First-principles data

Formula & System & Theory & Remark & Result \\
\hline
amorphous indium gallium zinc oxide with an atomic ratio of In:Ga:Zn = 1:4:1 & O atom (bonded to 1 In, 2 Ga and 1 Zn; to 2 Ga and 1 Zn without the defect; 2.39 Å from the defect) at an O vacancy with one H 2.6 Å away (charge -1; as H on metal; the missing O was bonded to 1 In and 2 Ga; the metals nearest to the vacant site are Ga at 1.4 Å, In at 1.9 Å, Ga at 2.1 Å, Zn at 3.1 Å and Ga at 3.4 Å) & LAK on r2SCAN geometries & such values missed their lab check; a learned potential made the glass; metals trap two of the electrons, and in HSE06 such forms are almost never as stable as charge +1 & oxygen-17 quadrupolar coupling C_Q -3.85 MHz \\
amorphous indium gallium zinc oxide with an atomic ratio of In:Ga:Zn = 1:1:2 & O atom (bonded to 3 In and 1 Zn; 3.97 Å from the defect) at interstitial H (charge -1; as H on metal; nearest metals Ga at 1.7 Å, In at 1.9 Å, Zn at 2.8 Å, Zn at 2.9 Å and Zn at 3.2 Å) & HSE06 on r2SCAN geometries & such values missed their lab check; a learned potential made the glass; usually not the lowest form at this charge & oxygen-17 quadrupolar coupling C_Q -1.93 MHz \\
amorphous oxide of In and Zn in the atomic ratio 1:3 & O atom (bonded to 1 In and 3 Zn; 3.44 Å from the defect) at interstitial H (charge -1; as a hydroxyl; nearest metals Zn at 2.3 Å, Zn at 2.4 Å, Zn at 2.5 Å, Zn at 2.5 Å and Zn at 2.5 Å) & HSE06 on r2SCAN geometries & such values missed their lab check; a learned potential made the glass; it may ionize in a larger cell; metals trap two of the electrons, and in HSE06 such forms are almost never as stable as charge +1 & oxygen-17 quadrupolar coupling C_Q -3.92 MHz \\
amorphous indium gallium zinc oxide with an atomic ratio of In:Ga:Zn = 1:3:6 & O atom (neighbours Zn at 1.90 Å (which has 4 O), Zn at 1.93 Å (4 O), Zn at 2.06 Å (4 O), Ga at 2.06 Å (5 O); 3.17 Å from the defect) at interstitial H (charge -1; as H on metal; nearest metals Zn at 1.7 Å, Zn at 1.9 Å, Zn at 2.0 Å, Zn at 3.1 Å and Zn at 3.4 Å) & r²SCAN & such values missed their lab check; a learned potential made the glass; usually not the lowest form at this charge; includes a lasting rearrangement of the glass & oxygen-17 quadrupolar coupling C_Q 3.13 MHz; asymmetry parameter η of the electric field gradient tensor 0.67 \\
amorphous indium gallium zinc oxide with an atomic ratio of In:Ga:Zn = 1:2:1 & O atom (neighbours Zn at 1.94 Å (which has 4 O), Ga at 1.98 Å (5 O), Zn at 2.08 Å (4 O), Ga at 2.15 Å (5 O); 2.52 Å from the defect) at an O vacancy (charge +2; the missing O was bonded to 1 In and 2 Zn; nearest metals Zn at 2.0 Å, In at 2.0 Å, Zn at 2.1 Å, Ga at 3.5 Å and In at 3.7 Å) & HSE06 on r2SCAN geometries & such values missed their lab check; a learned potential made the glass; includes a lasting rearrangement of the glass & oxygen-17 quadrupolar coupling C_Q 5.12 MHz; asymmetry parameter η of the electric field gradient tensor 0.20 \\
amorphous indium gallium zinc oxide with an atomic ratio of In:Ga:Zn = 2:1:2 & O atom (bonded to 2 In and 1 Zn; 3.01 Å from the defect) at interstitial H (charge -1; as H on metal; nearest metals Zn at 1.6 Å, In at 2.1 Å, In at 2.6 Å, In at 3.0 Å and In at 3.4 Å) & LAK on r2SCAN geometries & such values missed their lab check; a learned potential made the glass; usually not the lowest form at this charge & oxygen-17 quadrupolar coupling C_Q 3.84 MHz \\
amorphous indium gallium zinc oxide with an atomic ratio of In:Ga:Zn = 3:2:1 & O atom (bonded to 2 In, 1 Ga and 1 Zn; 2.96 Å from the defect) at interstitial H (charge -1; as H on metal; nearest metals Ga at 1.6 Å, Ga at 2.9 Å, In at 3.0 Å, Zn at 3.5 Å and Ga at 3.5 Å) & r²SCAN & such values missed their lab check; a learned potential made the glass; usually not the lowest form at this charge & oxygen-17 quadrupolar coupling C_Q -1.89 MHz; asymmetry parameter η of the electric field gradient tensor 0.43 \\
amorphous Ga-Zn oxide (Ga:Zn = 1:2) & O atom (bonded to 1 Ga and 2 Zn; to 2 Ga and 1 Zn without the defect; 3.77 Å from the defect) at interstitial H (charge -1; as a hydroxyl; nearest metals Zn at 2.2 Å, Zn at 2.4 Å, Zn at 2.5 Å, Zn at 2.6 Å and Zn at 2.7 Å) & LAK on r2SCAN geometries & such values missed their lab check; a learned potential made the glass; metals trap two of the electrons, and in HSE06 such forms are almost never as stable as charge +1; includes a lasting rearrangement of the glass; the sign means little, as η is near 1 & oxygen-17 quadrupolar coupling C_Q -4.52 MHz \\
amorphous oxide of In and Zn in the atomic ratio 2:1 & O atom (bonded to 2 In and 1 Zn; 3.69 Å from the defect) at an O vacancy (charge 0; the missing O was bonded to 3 In; nearest metals In at 1.6 Å, In at 2.0 Å, In at 2.1 Å, Zn at 3.6 Å and Zn at 3.6 Å) & r²SCAN & such values missed their lab check; a learned potential made the glass & oxygen-17 quadrupolar coupling C_Q 3.07 MHz; asymmetry parameter η of the electric field gradient tensor 0.58 \\
amorphous indium gallium zinc oxide with an atomic ratio of In:Ga:Zn = 5:1:6 & O atom (bonded to 4 Zn; 2.85 Å from the defect) at two interstitial H from a split H2 (charge 0; as one H on metal and a hydroxyl; the metals nearest to either H are Zn at 1.7 Å, Zn at 1.8 Å, In at 2.7 Å, Zn at 2.7 Å and Zn at 2.7 Å) & LAK on r2SCAN geometries & such values missed their lab check; a learned potential made the glass & oxygen-17 quadrupolar coupling C_Q 1.83 MHz \\
amorphous oxide of In and Ga in the atomic ratio 1:1 & O atom (bonded to 2 In and 1 Ga; 3.34 Å from the defect) at interstitial H (charge +1; as a hydroxyl; nearest metals In at 2.7 Å, In at 2.7 Å, In at 2.8 Å, Ga at 3.0 Å and Ga at 3.4 Å) & HSE06 on r2SCAN geometries & such values missed their lab check; a learned potential made the glass; the sign means little, as η is near 1 & oxygen-17 quadrupolar coupling C_Q 4.83 MHz \\
amorphous oxide of Ga and Zn in the atomic ratio 2:1 & O atom (bonded to 2 Ga and 1 Zn at 1.85 to 1.96 Å), defect-free, melt-quenched sample 4 & HSE06 on r2SCAN geometries & such values missed their lab check; a learned potential made the glass & oxygen-17 quadrupolar coupling C_Q 5.43 MHz \\
amorphous oxide of Ga and Zn in the atomic ratio 5:1 & O atom (bonded to 2 Ga and 1 Zn at 1.79 to 2.00 Å), defect-free, melt-quenched sample 8 & HSE06 on r2SCAN geometries & such values missed their lab check; a learned potential made the glass & oxygen-17 quadrupolar coupling C_Q 5.83 MHz \\
amorphous indium gallium zinc oxide with an atomic ratio of In:Ga:Zn = 2:1:3 & O atom (bonded to 3 In and 1 Zn at 1.96 to 2.40 Å), defect-free, melt-quenched sample 6 & r²SCAN & such values missed their lab check; a learned potential made the glass; the sign means little, as η is near 1 & oxygen-17 quadrupolar coupling C_Q 2.30 MHz; asymmetry parameter η of the electric field gradient tensor 0.96 \\
amorphous indium gallium zinc oxide with an atomic ratio of In:Ga:Zn = 3:1:2 & O atom (bonded to 1 In, 1 Ga and 1 Zn; 2.73 Å from the defect) at an O vacancy with one H 2.1 Å away (charge -1; as H on metal; the missing O was bonded to 3 In; the metals nearest to the vacant site are In at 1.8 Å, In at 2.1 Å, In at 2.5 Å, In at 3.7 Å and In at 3.7 Å) & r²SCAN & such values missed their lab check; a learned potential made the glass; the structure isn't a minimum in HSE06; it may ionize in a larger cell; metals trap two of the electrons, and in HSE06 such forms are almost never as stable as charge +1; the sign means little, as η is near 1 & oxygen-17 quadrupolar coupling C_Q 4.50 MHz; asymmetry parameter η of the electric field gradient tensor 0.93 \\
amorphous oxide of In and Ga in the atomic ratio 1:2 & O atom (neighbours Ga at 1.86 Å (which has 4 O), Ga at 1.88 Å (4 O), Ga at 1.96 Å (5 O); 2.95 Å from the defect) at an O vacancy holding one H (charge -1; as H on metal; the missing O was bonded to 3 Ga; nearest metals Ga at 1.9 Å, Ga at 2.1 Å, Ga at 2.4 Å, Ga at 2.7 Å and Ga at 3.4 Å) & LAK on r2SCAN geometries & such values missed their lab check; a learned potential made the glass; it may ionize in a larger cell; metals trap two of the electrons, and in HSE06 such forms are almost never as stable as charge +1 & oxygen-17 quadrupolar coupling C_Q 5.79 MHz; asymmetry parameter η of the electric field gradient tensor 0.68 \\
amorphous oxide of Ga and Zn in the atomic ratio 1:5 & O atom (neighbours Ga at 1.84 Å (which has 4 O), Zn at 1.98 Å (4 O), Zn at 2.06 Å (4 O), Zn at 2.09 Å (4 O); 3.83 Å from the defect) at interstitial H (charge -1; as H on metal; nearest metals Zn at 1.6 Å, Zn at 1.7 Å, Ga at 3.3 Å, Zn at 3.4 Å and Zn at 3.5 Å) & r²SCAN & such values missed their lab check; a learned potential made the glass; usually not the lowest form at this charge; includes a lasting rearrangement of the glass & oxygen-17 quadrupolar coupling C_Q -2.83 MHz; asymmetry parameter η of the electric field gradient tensor 0.57 \\
amorphous indium gallium zinc oxide with an atomic ratio of In:Ga:Zn = 3:1:1 & O atom (bonded to 1 In, 1 Ga and 1 Zn; 3.24 Å from the defect) at an O vacancy with one H 3.9 Å away (charge -1; as H on metal; the missing O was bonded to 2 In and 1 Zn; the metals nearest to the vacant site are Ga at 1.1 Å, Zn at 1.8 Å, Zn at 2.0 Å, In at 3.3 Å and Zn at 3.4 Å) & LAK on r2SCAN geometries & such values missed their lab check; a learned potential made the glass; it may ionize in a larger cell; metals trap two of the electrons, and in HSE06 such forms are almost never as stable as charge +1 & oxygen-17 quadrupolar coupling C_Q 4.48 MHz \\
amorphous Ga2O3 & O atom (bonded to 3 Ga; to 4 Ga without the defect; 2.30 Å from the defect) at an O vacancy holding one H (charge +1; as H on metal; the missing O was bonded to 3 Ga; nearest metals Ga at 1.9 Å, Ga at 2.1 Å, Ga at 2.1 Å, Ga at 3.0 Å and Ga at 3.2 Å) & HSE06 on r2SCAN geometries & such values missed their lab check; a learned potential made the glass & oxygen-17 quadrupolar coupling C_Q 4.60 MHz \\
amorphous In-Zn oxide (In:Zn = 5:1) & O atom (bonded to 4 In; 3.11 Å from the defect) at an O vacancy holding one H (charge -1; as H on metal; the missing O was bonded to 3 In; nearest metals In at 1.8 Å, In at 2.1 Å, In at 2.4 Å, In at 3.4 Å and In at 3.6 Å) & LAK on r2SCAN geometries & such values missed their lab check; a learned potential made the glass; it may ionize in a larger cell; metals trap two of the electrons, and in HSE06 such forms are almost never as stable as charge +1 & oxygen-17 quadrupolar coupling C_Q -1.73 MHz \\
amorphous oxide of In and Ga in the atomic ratio 3:1 & O atom (bonded to 2 In and 1 Ga at 1.85 to 2.14 Å), defect-free, melt-quenched sample 5 & HSE06 on r2SCAN geometries & such values missed their lab check; a learned potential made the glass & oxygen-17 quadrupolar coupling C_Q 5.73 MHz \\
glassy In$_{2}$O$_{3}$ & O atom (bonded to 4 In at 2.08 to 2.28 Å) (the higher in coupling of 2 such), defect-free, melt-quenched sample 7 & r²SCAN & such values missed their lab check; a learned potential made the glass & oxygen-17 quadrupolar coupling C_Q -2.11 MHz; asymmetry parameter η of the electric field gradient tensor 0.29 \\
amorphous In-Ga-Zn oxide (In:Ga:Zn = 5:1:3) & O atom (bonded to 2 In, 1 Ga and 1 Zn at 1.88 to 2.57 Å), defect-free, quenched sample 5 & HSE06 on r2SCAN geometries & such values missed their lab check; a learned potential made the glass & oxygen-17 quadrupolar coupling C_Q 3.93 MHz \\
amorphous oxide of In and Ga in the atomic ratio 2:1 & O atom (bonded to 2 In and 1 Ga at 1.82 to 2.17 Å), defect-free, melt-quenched sample 8 & r²SCAN & such values missed their lab check; a learned potential made the glass & oxygen-17 quadrupolar coupling C_Q 3.37 MHz; asymmetry parameter η of the electric field gradient tensor 0.19 \\
amorphous In-Ga-Zn oxide (In:Ga:Zn = 1:1:4) & O atom (neighbours Zn at 1.95 Å (which has 4 O), In at 2.12 Å (4 O), In at 2.15 Å (4 O), Zn at 2.26 Å (4 O); 2.56 Å from the defect) at an O vacancy (charge 0; the missing O was bonded to 1 In, 1 Ga and 2 Zn; nearest metals Ga at 1.6 Å, Zn at 1.7 Å, In at 2.1 Å, Zn at 2.6 Å and Ga at 3.3 Å) & LAK on r2SCAN geometries & such values missed their lab check; a learned potential made the glass & oxygen-17 quadrupolar coupling C_Q -2.65 MHz; asymmetry parameter η of the electric field gradient tensor 0.76 \\
amorphous In-Zn oxide (In:Zn = 1:5) & O atom (bonded to 2 In and 3 Zn; 2.96 Å from the defect) at interstitial H (charge -1; as H on metal; nearest metals In at 1.8 Å, Zn at 2.7 Å, In at 2.8 Å, Zn at 2.9 Å and Zn at 2.9 Å) & HSE06 on r2SCAN geometries & such values missed their lab check; a learned potential made the glass; usually not the lowest form at this charge; includes a lasting rearrangement of the glass & oxygen-17 quadrupolar coupling C_Q 1.99 MHz \\
amorphous In-Ga-Zn oxide (In:Ga:Zn = 4:1:1) & O atom (bonded to 2 In and 1 Ga; 2.61 Å from the defect) at an O vacancy with one H 2.5 Å away (charge -1; as H on metal; the missing O was bonded to 4 In; the metals nearest to the vacant site are In at 1.9 Å, In at 2.0 Å, In at 2.0 Å, In at 2.4 Å and In at 3.7 Å) & HSE06 on r2SCAN geometries & such values missed their lab check; a learned potential made the glass; the structure isn't a minimum in HSE06; it may ionize in a larger cell; metals trap two of the electrons, and in HSE06 such forms are almost never as stable as charge +1; includes a lasting rearrangement of the glass & oxygen-17 quadrupolar coupling C_Q 5.32 MHz \\
amorphous In-Ga oxide (In:Ga = 1:5) & O atom (bonded to 3 Ga at 1.87 to 2.02 Å), defect-free, quenched sample 7 & r²SCAN & such values missed their lab check; a learned potential made the glass & oxygen-17 quadrupolar coupling C_Q 6.71 MHz; asymmetry parameter η of the electric field gradient tensor 0.26 \\
amorphous indium gallium zinc oxide with an atomic ratio of In:Ga:Zn = 4:2:3 & O atom (bonded to 2 In, 1 Ga and 1 Zn; 2.90 Å from the defect) at an O vacancy holding one H (charge -1; as H on metal; the missing O was bonded to 1 In, 1 Ga and 2 Zn; nearest metals Ga at 1.7 Å, Zn at 1.9 Å, Zn at 1.9 Å, In at 2.6 Å and Ga at 3.2 Å) & HSE06 on r2SCAN geometries & such values missed their lab check; a learned potential made the glass; metals trap two of the electrons, and in HSE06 such forms are almost never as stable as charge +1 & oxygen-17 quadrupolar coupling C_Q -2.26 MHz \\
amorphous Ga-Zn oxide (Ga:Zn = 1:1) & O atom (bonded to 2 Ga and 1 Zn; 2.92 Å from the defect) at interstitial H (charge -1; as H on metal; nearest metals Ga at 1.6 Å, Zn at 2.1 Å, Ga at 2.9 Å, Zn at 3.0 Å and Zn at 3.3 Å) & HSE06 on r2SCAN geometries & such values missed their lab check; a learned potential made the glass; usually not the lowest form at this charge; the sign means little, as η is near 1 & oxygen-17 quadrupolar coupling C_Q -5.15 MHz \\
amorphous In-Ga-Zn oxide (In:Ga:Zn = 10:1:1) & O atom (bonded to 2 In and 1 Zn; 2.78 Å from the defect) at an O vacancy (charge 0; the missing O was bonded to 2 Ga and 1 Zn; nearest metals Ga at 1.5 Å, Ga at 1.7 Å, Zn at 2.1 Å, Ga at 3.2 Å and In at 3.5 Å) & LAK on r2SCAN geometries & such values missed their lab check; a learned potential made the glass; it may ionize in a larger cell & oxygen-17 quadrupolar coupling C_Q 3.00 MHz \\
amorphous indium gallium zinc oxide with an atomic ratio of In:Ga:Zn = 2:1:1 & O atom (bonded to 2 In and 2 Ga; to 2 In, 2 Ga and 1 Zn without the defect; 3.79 Å from the defect) at an O vacancy with one H 2.1 Å away (charge -1; as H on metal; the missing O was bonded to 2 Ga and 1 Zn; the metals nearest to the vacant site are Ga at 1.6 Å, Zn at 1.9 Å, Ga at 1.9 Å, Ga at 2.7 Å and Zn at 3.4 Å) & r²SCAN & such values missed their lab check; a learned potential made the glass; it may ionize in a larger cell; metals trap two of the electrons, and in HSE06 such forms are almost never as stable as charge +1; the sign means little, as η is near 1 & oxygen-17 quadrupolar coupling C_Q -3.10 MHz; asymmetry parameter η of the electric field gradient tensor 0.91 \\